Computed values

As5Ca3InW [No. 176] | r2SCAN | ΔE_f -0.70 eV per atom
LiMnAl2 [P4/mmm] | r2SCAN | ΔE_f -0.21 eV per atom
Cu3Ni2 [No. 164] | r2SCAN | ΔE_f 0.03 eV per atom
GeO4Si [No. 82] | r2SCAN | ΔE_f -2.37 eV per atom
Au2GaSi2 [P63/mmc] | r2SCAN | ΔE_f 0.06 eV per atom
FeGeLi [No. 11] | r2SCAN | ΔE_f -0.15 eV per atom
Al3CrRu [No. 129] | r2SCAN | ΔE_f -0.49 eV per atom
CrCuMgTe3 [No. 160] | r2SCAN+rVV10 | ΔE_f -0.48 eV per atom
Mn3AlAs3 [Cmcm] | r2SCAN+rVV10 | ΔE_f -0.12 eV per atom
Sn2TiW [No. 139] | r2SCAN | ΔE_f 0.07 eV per atom
AgGeSn2Ta2TiZn [No. 57] | r2SCAN | ΔE_f -0.20 eV per atom
CaZnSn2 [R-3m] | r2SCAN | ΔE_f -0.37 eV per atom
ZnTiN2 [I-42d] | r2SCAN | ΔE_f -1.05 eV per atom
O2ScSn [No. 166] | r2SCAN | ΔE_f -2.64 eV per atom
Nb3S4 [No. 58] | r2SCAN+rVV10 | ΔE_f -1.28 eV per atom
La2N3Ru [No. 71] | r2SCAN | ΔE_f -1.11 eV per atom
Au2P11 [No. 12], ISPIN = 1 | r2SCAN+rVV10 | ΔE_f -0.05 eV per atom
TcAg2Zn [Fm-3m] | r2SCAN | ΔE_f 0.47 eV per atom
Co2Fe3Y [No. 191] | r2SCAN+rVV10 | ΔE_f -0.08 eV per atom
Fe3NTi3 [No. 227] | BEEF-vdW | ΔE_f -0.68 eV per atom
Cs4Cu5F24HfIn2 [No. 2] | r2SCAN+U | ΔE_f -2.70 eV per atom
CoNi2P [I-4] | PBEsol | ΔE_f -0.46 eV per atom
cubic perovskite SrCoO3 [Pm-3m] | r2SCAN | ΔE_f -1.94 eV per atom
N2OTa2 [No. 31] | r2SCAN | ΔE_f -1.81 eV per atom
BiCu4O4 [No. 1] | r2SCAN+rVV10 | ΔE_f -0.76 eV per atom
Fe8SiB15 [P1], no spin | r2SCAN | ΔE_f -0.08 eV per atom
Al2Fe2Mn2MoTa [No. 166] | r2SCAN | ΔE_f -0.16 eV per atom
Be7O11Si2 [No. 33] | r2SCAN | ΔE_f -2.93 eV per atom
titanium(IV) selenide (TiSe2) [No. 160] | r2SCAN+rVV10 | ΔE_f -1.26 eV per atom
GaIn2Mg [No. 25] | r2SCAN | ΔE_f -0.10 eV per atom
B8CrMoTi2 [No. 160] | r2SCAN | ΔE_f -0.74 eV per atom
HfSn3 [No. 65] | r2SCAN | ΔE_f -0.14 eV per atom